First-principles data

According to HSE06 on r2SCAN geometries, an O atom (bonded to 1 Ga and 2 Zn; 2.96 Å from the defect) at an O vacancy (charge 0; the missing O was bonded to 2 Ga and 2 Zn; nearest metals Zn at 1.7 Å, Ga at 1.8 Å, Ga at 1.8 Å, Zn at 2.6 Å and Zn at 3.1 Å) in amorphous oxide of Ga and Zn in the atomic ratio 1:1 (remark: such values missed their lab check; a learned potential made the glass) has a ¹⁷O QCC (C_Q) of 6.23 MHz.
At the ωB97M-V/C-PCM//B3LYP-D4 level, B-O bond breaking by H2O in the water-solvated B(OH)<sub>2</sub>-OB(OH)<sub>2</sub> cluster model of B<sub>2</sub>O<sub>3</sub> (associative pathway in pure water, 3 extra explicit H2O) (remark: this method missed its lab check; in ωB97M-V/SMD it lies below a neighboring minimum, so is no barrier from that side) shows a G(TS2) − G(separated reactants) for H transfer at 25 °C of 42.0 kJ/mol and a TS3 free energy referenced to the free reactants (H transfer, 25 °C) of 48.6 kJ/mol.
According to r2SCAN+rVV10//rev-vdW-DF2, carbon adatom layer on the RuAl(110) surface exposing both aluminum and ruthenium (periodic surface cell of 1.01 square nanometres) (remark: not checked against measurements; the surface itself rearranges; at best metastable in rev-vdW-DF2; the slab's lower magnetic state isn't used) has an E<sub>f</sub> per adsorbate at 11.8 nm⁻² (average, referenced to CH<sub>4</sub>(g) and H<sub>2</sub>(g)) of 2.70 eV.
At the harmonic transition-state theory on rev-vdW-DF2 level, N loss from CH<sub>3</sub>C(CH<sub>2</sub>)(CH<sub>3</sub>)N* to give CH<sub>3</sub>C(CH<sub>2</sub>)CH<sub>3</sub>* and N* on N-terminated ε-TaN(10-11) (remark: this method missed its lab check on barriers) shows a log10(k<sub>f</sub>/s⁻¹) at 200 °C of 6.2, a log10(k<sub>f</sub>/s⁻¹) at 300 °C of 7.5, a log10(k<sub>f</sub>/s⁻¹) at 400 °C of 8.4 and a log10 of the backward rate constant in site⁻¹ s⁻¹ at 300 °C and unit coverages of 3.4.